Computed values

Within r2SCAN+rVV10 shifted to the HSE06 gap, rubidium neptunium plutonium selenide (Rb₄Np₃PuSe₈) (R-3m, no. 166) is found to have a n∞ of 2.39, an ε∞ of 5.76, a real refractive index (589 nm) of 2.55, a long-wavelength Δn of 0.363, a birefringence Δn at 589 nm of 0.363 and a threshold energy for direct absorption of 1 per micrometer of 1.69 eV.
cubic V₂FeO₄ was studied in r2SCAN0, where its theoretical smallest valence-to-conduction band separation at the same k-point equals 3.34 eV.
HfNiRhPd (Pmmm) was studied in r2SCAN + spin-orbit coupling, where its MCA constant equals 0.11 MJ/m³ and its magnetic anisotropy energy (MAE) equals 0.041 meV per magnetic atom.
Within DD-RSH-CAM, substitutional Nb on the Sn site in 4H-SnS₂ (P6₃mc, no. 186) is found to have a transition level ε(0/-1) measured from the VBM of 2.00 eV and a transition level ε(0/-1) measured down from the CBM of 0.53 eV.
Within r2SCAN, intermetallic CaZn₃In (Cmme, no. 67) is found to have an elastic constant C44 of 15.4 GPa.
The 197Au Mössbauer spectrum of intermetallic Sc₄AuZnGa₂ (R-3m, no. 166) was studied in r2SCAN, where its Mössbauer quadrupole splitting of gold equals 0.41 mm/s, its Vzz(Au) equals 3.90 ×10²¹ V/m² and its electric field gradient asymmetry η at the gold nucleus equals 0.00.
Substitutional Zn on the Ga site next to substitutional Si on the As site in cubic GaAs was studied in HSE06, where its total spin moment for q = 0 equals 0 Bohr magnetons, its total spin moment for q = -1 equals 1 Bohr magnetons and its total spin moment for q = -2 equals 0 Bohr magnetons.
Within r2SCAN + spin-orbit coupling, intermetallic Hf₂CoPd (C2/m, no. 12) is found to have a MCA constant of 0.22 MJ/m³ and a magnetic anisotropy energy (MAE) of 0.093 meV per magnetic atom.